Computed values

Calculations on a Ti atom (in C9H21O3Ti; bonded to 3 O, and to N of the surface) of the adsorbed product of the step Ti(OiPr)4 → Ti(OiPr)3* + OiPr* on bare, unpassivated (100) TiN (at a coverage of 0.86/nm²) with RPBE ΔSCF on r²SCAN+rVV10 geometries (remark: its lab check passed, but had no case like this; not fully relaxed in its magnetic state; the product may have lower forms; less sure for a transition metal in a compound) yield a Ti 2p3/2 core-level shift with respect to the substrate line of 0.02 eV.
Calculations on a surface Ti atom (bonded to 8 Si, and to Cl and W of the adsorbate; level with the adsorbate-free surface's top heavy atom; one of 2 alike) beside intact adsorbed WCl5 on bare C54-TiSi2(001) (coverage 0.64 per nm²) with r²SCAN ΔSCF on r²SCAN+rVV10 geometries (remark: its lab check passed, but had no case like this; the thin slab distorts; the surface is metastable, as it has a lower form; at best metastable, as a reacted form is lower) yield a Ti 2p3/2 core-level shift with respect to the substrate line of 0.41 eV, an initial-state part of BE(Ti 2p3/2) − BE(substrate Ti 2p3/2) of 0.92 eV and a final-state component of the Ti 2p3/2 CLS (referenced to the substrate line) of -0.51 eV.
With HSE06 ΔSCF on r²SCAN+rVV10 geometries, we obtain for a surface Ti atom (bonded to 4 O, and to O of the adsorbate; 1.5 Å below the adsorbate-free surface's top heavy atom) beside the adsorbed product of the step OH* + EtOH → OEt* + H2O on hydroxylated anatase TiO2(001), with 4.7 terminal OH per nm² (coverage 0.78 per nm²) (remark: the real surface's full reconstruction is left out; the product may have lower forms; less sure for a transition metal in a compound) a Ti 2p3/2 core-level shift with respect to the substrate line of -0.43 eV.